Computed values

Compound, Space group, Method, Remark, Result
Fd-3m CoCr2O4(100) on R-3m NaYS2(10-14), -, r2SCAN+rVV10, -, ideal work of separation 1.38 J/m²; shortest interatomic distance across the interface 2.15 Å; interfacial dipole energy 1.58 eV
TiSi2(001) (Fddd)/RbAu(110), -, r2SCAN+rVV10 with HSE06 band edges, this method failed a lab check: a barrier's change between two metals on one substrate, n-type barrier height -0.158 eV; p-type barrier height 0.338 eV
Ba1 Mg2 O3, P-3m1, r²SCAN, -, r2SCAN-calculated ε_inf 3.86
spinel zinc indate, -, r²SCAN, -, bulk modulus 157 GPa